At the r²SCAN level, ordered VRhAs0.75P0.25 (Pm) shows an average volume per atom of 14.1 A^3/atom.